{"formula": "WMoSe4", "sg": "P-6m2", "case": "Mo(Se)^× (next to 3 Mo), supercell of 24 atoms", "xc": "rev-vdW-DF2", "calculated gap between the highest occupied and lowest unoccupied levels [eV]": 0.000}
{"formula": "Zr2GeSiS2", "sg": "P-4m2", "case": "Ge(i)^×, supercell of 24 atoms", "xc": "DFT (PBE)", "calculated gap between the highest occupied and lowest unoccupied levels [eV]": 0.000}